Simulation summary

## Ca2Ag [I4/mcm, No. 140], neutral silver monovacancy, 24-atom supercell, Ag-rich conditions
r²SCAN results
formation enthalpy: 0.87 eV